Calculations on copper(II) aluminate (CuAl2O4) in #227 with AM05 yield a computed electronic band gap of 0.00 eV. Calculations on Li2Mo2O5(SeO3)2 in Pmn21 (on the r2SCAN structure) with HLE17 yield a computed electronic band gap of 2.34 eV.